| Compound | Symmetry | Case | Functional | Result |
|---|---|---|---|---|
| CaLaAl2Si2 | C2/m | - | DFT-PBEsol | N(E) within ~0.4 eV of E_F 0.456 states/eV per atom |
| V2Ag3Au5 | Amm2 | - | AM05 | N(E) within ~0.4 eV of E_F 0.778 states/eV per atom; spin polarisation in the vicinity of the Fermi level 0.06 %; maximum local spin moment 0.069 μ_B |
| VZr3Ti2N6 | P-3m1 | - | r²SCAN+SOC | N(E) within ~0.4 eV of E_F 0.479 states/eV per atom |
| CaCdCu4O6 | Pmm2 | (100) biaxial strain, ε = -3% | OFR2 | N(E) within ~0.4 eV of E_F 0.289 states/eV per atom |
| Cu4AlGaS6 | Cm | (001) biaxial strain, ε = -1.2% | DFT-HSE06 | N(E) within ~0.4 eV of E_F 0.394 states/eV per atom; E_strained − E_unstrained 2.410 meV atom⁻¹; mean in-plane normal stress in the tension-positive convention -1.704 GPa |
| Ca4IrRhAg2N2 | I4/mmm | - | DFT-PBEsol | N(E) within ~0.4 eV of E_F 0.387 states/eV per atom; Hill shear modulus 45.00 GPa; isotropic Young's modulus in the Voigt–Reuss–Hill (VRH) scheme 114.8 GPa; highest Γ-point phonon frequency of the simulation cell 885.1 1/cm; Ca2RhAgN–Ca2IrAgN mixing energy (P4/mmm endmembers as reference) -2.030 meV atom⁻¹; Voigt-Reuss-Hill Poisson ratio ν_VRH 0.276 |
| PbGe2 | C2/m | - | DFT-HSE06 | N(E) within ~0.4 eV of E_F 0.204 states/eV per atom |
| Co4Ni3Pt3Cu2 | I4/mmm | - | DFT-HSE06 | N(E) within ~0.4 eV of E_F 0.371 states/eV per atom; spin polarisation in the vicinity of the Fermi level -49.61 %; maximum local spin moment 2.341 μ_B; Co2Pt3Cu–Co2Ni3Cu mixing energy (P4/mmm endmembers as reference) -56.06 meV atom⁻¹ |
| ZrReSn2S8 | C2/m | - | HSEsol+SOC | N(E) within ~0.4 eV of E_F 0.269 states/eV per atom |
| CuRh3Al4 | Im-3m | - | DFT-r2SCAN | N(E) within ~0.4 eV of E_F 0.410 states/eV per atom; highest Γ-point phonon frequency of the simulation cell 337.8 1/cm |
| Ge3P4 | Fd-3m | - | r²SCAN+SOC | N(E) within ~0.4 eV of E_F 0.459 states/eV per atom |
| MgSc2In | C2/m | - | DFT-HSE06 | N(E) within ~0.4 eV of E_F 0.578 states/eV per atom |